Calculated properties

an O vacancy in amorphous In-Sn-Zn oxide (In:Sn:Zn = 1:1:1) was studied in r²SCAN (remark: a learned potential made the glass; probably too shallow; leaves out levels buried in the valence band; some of its traps are shallow in r2SCAN, and may ionise in a larger cell), where its inter-site standard deviation of the occupied defect-state Kohn-Sham eigenvalue, charge 0 equals 0.24 eV.